Simulation summary

Task: estimate the r²SCAN result for an O atom (bonded to 1 In, 1 Ga and 1 Zn; 2.77 Å from the defect) at interstitial H (charge -1; as a hydroxyl; nearest metals In at 2.7 Å, Zn at 2.7 Å, Zn at 2.7 Å, Ga at 2.9 Å and Zn at 3.0 Å) in amorphous In-Ga-Zn oxide (In:Ga:Zn = 2:1:2) (remark: such values missed their lab check; a learned potential made the glass; metals trap two of the electrons, and in HSE06 such forms are almost never as stable as charge +1; includes a lasting rearrangement of the glass).
Answer: oxygen-17 quadrupolar coupling C_Q 4.87 MHz and asymmetry parameter η of the electric field gradient tensor 0.57

Q: What does G0W0@ωB97X-D3(BJ)//ωB97X-D3(BJ) give for gaseous ZnCl(NMe2) (name: chloro(dimethylamido)zinc)?
A: The negative of the energy of occupied level 1 relative to vacuum, counted from the highest, degenerate levels grouped is 8.3 eV.

Task: estimate the r²SCAN result for an O atom (bonded to 1 In, 1 Ga and 1 Zn; to 1 In, 1 Ga and 2 Zn without the defect; 3.33 Å from the defect) at interstitial H (charge -1; as H on metal; nearest metals Zn at 1.6 Å, Ga at 1.8 Å, Zn at 2.9 Å, Ga at 3.0 Å and Ga at 3.3 Å) in amorphous phase of In-Ga-Zn-O with 1:1:2 cation stoichiometry (remark: not checked against measurements; a learned potential made the glass; usually not the lowest form at this charge; includes a lasting rearrangement of the glass; without the cell's charged background, about 0.2 eV higher per unit of positive charge; with the core hole its sign may differ).
Answer: initial-state oxygen 1s core-electron binding energy minus its mean value in the film without defects -0.40 eV and O 1s binding energy shift in the initial-state approximation, relative to the same atom without the defect -0.73 eV

Q: What does B3LYP-D4/C-PCM give for the third transition state in the aqueous cleavage of the Si-O bond of Si(OSiH3)F2-OSiH3 (a cluster model of SiO2) by OH⁻ (6 further explicit waters, etchant at 1 mol/L, associative path; at this point: 2 H transfers)?
A: The distance between the central Si and the leaving O is 1.799 Å and the unsigned wavenumber of the imaginary mode is 713 cm^-1.

Task: estimate the ωB97M-V/SMD//B3LYP-D4 result for the aqueous cleavage of the Si-O bond of SiF3-OSiF3 (a cluster model of SiO2) by H3PO4 (3 further explicit waters, etchant at 1 mol/L, associative path) (remark: this method missed its lab check).
Answer: Gibbs energy change ΔG for forming the prereaction complex from the separated reactants at 25 °C 14.4 kJ/mol, free energy of TS1 (Si–O formation with H transfer) relative to the isolated reactants at 25 °C 15.1 kJ/mol, relative free energy ΔG of the adduct IM1 at 25 °C (separated reactants taken as zero) 0.0 kJ/mol, ΔG‡(TS2) with respect to the separated reactants for Si–O bond formation at 25 °C 18.2 kJ/mol, ΔG of the second intermediate vs. separated reactants (adduct, 25 °C) -8.3 kJ/mol and free-energy change from the separated reactants to the third transition state at 25 °C (breaking of the Si-O bond and transfer of 2 H) 31.4 kJ/mol

Q: What does r2SCAN+rVV10 on r2SCAN geometries give for the recoil ejection of Br from the surface of aluminum (110) (clean starting surface, added bromine coverage 2.2 nm⁻²) (outermost Br atom with 1 Br-Al bond to the surface, recoil along the outward surface normal, 0.90 nm² cell, 0 K) (remark: the same calculation in r2SCAN missed its lab check on differences between elements' cohesive energies)?
A: The energy required to fully detach neutral Br without re-optimisation of any atomic positions is 3.44 eV.

Q: What does PBEsol on rescaled r2SCAN geometries give for B trapped at a vacancy of N in Ti2AlN [P6_3/mmc, no. 194] (remark: not checked against measurements)?
A: The log₁₀ cv for 50% B trapping at 100 °C (cv in vacancies per host atom) is -39.3, the log₁₀ cv for 50% B trapping at 400 °C (cv in vacancies per host atom) is -21.8 and the log₁₀ cv for 50% B trapping at 800 °C (cv in vacancies per host atom) is -13.6.

Q: What does r2SCAN+rVV10 give for a shorted capacitor of polar (Pca21) Hf0.5Zr0.5O2 (001) between Si-ended CoSi2(001) electrodes (8 cation planes thick, ordered alloy, fluorite-type CoSi2 strained to fit the film, abrupt single-domain model, polarization counted from cubic fluorite, with 1/2 O added and 1/2 H added for each outermost cation at its top interface, polarized toward the top interface, at the interface that the polarization points toward) (remark: not checked against measurements; the electrode is strained by up to 5.1%; an electrode reconstructed)?
A: The surface density of contacts between the film's Hf and the electrode's Si is 15.1 per nm², the minimum Hf(film)–Si(electrode) interatomic distance d_min is 3.26 Å, the interatomic distance averaged over Hf(film)···Si(electrode) contacts is 3.32 Å, the surface density of contacts between the film's Zr and the electrode's Si is 15.1 per nm², the minimum Zr(film)–Si(electrode) interatomic distance d_min is 3.29 Å and the interatomic distance averaged over Zr(film)···Si(electrode) contacts is 3.30 Å.

Task: estimate the PBE0-D3(BJ)//ωB97X-D3(BJ) result for the gas-phase abstraction Ti(N(CH3)2)2Cl2 + CH3 → Ti(N(CH3)2)2Cl + CH3Cl (remark: the same calculation in ωB97M-V missed its lab check on transition metals' reaction enthalpies).
Answer: molar reaction enthalpy ΔrH at T = 298 K 80.5 kJ/mol

Q: What does transition-state theory on rev-vdW-DF2//r2SCAN+rVV10 give for the reaction N2H4(g) + H* → N2H3* + H2(g) (exchange with a surface group; the molecule's H atom bonds to the surface group's H atom, and the rest of the molecule stays on the surface) at a surface In atom on H-covered InN(0001) (H on three top atoms in four, 1.30 nm² cell) (remark: not checked against measurements; other bonds change too)?
A: The log10 of the rate coefficient in s⁻¹ for crossing the barrier out of the adsorbed state at 400 °C is 7.9, the log10 of the rate coefficient in s⁻¹ for crossing the barrier out of the adsorbed state at 550 °C is 8.9 and the log10 of the rate coefficient in s⁻¹ for crossing the barrier out of the adsorbed state at 700 °C is 9.6.

Task: estimate the ωB97X-D3(BJ) result for the gas-phase protolysis ZrF4 + HN(CH3)2 → Zr(N(CH3)2)F3 + HF.
Answer: Zr–N internuclear separation for the new bond in the first-listed product 2.00 Å, Zr-N Mayer BO (bond formed, product 1) 0.99, Hirshfeld charge of Zr in the first product 0.91 e, newly formed H–F bond distance in product 2 0.93 Å and second-product Mayer bond order for the newly created H–F bond 0.97

Task: estimate the r2SCAN ΔSCF on r2SCAN+rVV10 geometries result for a Si atom (in SiH3; bonded to 3 H, and to O of the surface) of the adsorbed product of the step O-H* + SiH3(NiPr2) → O-SiH3* + HNiPr2 on OH/H-terminated GaAs(110) (one OH on each top-layer Ga, one H on each top-layer As) (at a coverage of 0.74/nm²) (remark: its lab check passed, but had no case like this; the surface is metastable, as it has a lower form; the product may have lower forms).
Answer: Si 2p3/2 core ionization energy (relative to the vacuum level of the surface with no adsorbate, calibrated using one experimental peak) 105.81 eV